- In4Se3S [Cm]: PBE+D3(BJ) cell volume per atom 28.6 Å3/atom